Calculated properties

gas-phase ion-pair formation e⁻ + SeCl(NMe2) → Se(NMe2)⁺ + Cl⁻ + e⁻ by PBE0-D3(BJ)//ωB97X-D3(BJ) (remark: not checked against measurements) -> thermochemical threshold energy at 0 K 6.85 eV
gas-phase dissociative ionization e⁻ + Si(NMe2)3(NEtMe) → Si(NMe2)2(NEtMe)⁺ + NMe2 + 2 e⁻ by PBE0-D3(BJ)//ωB97X-D3(BJ) (remark: not checked against measurements) -> thermochemical threshold energy at 0 K 8.94 eV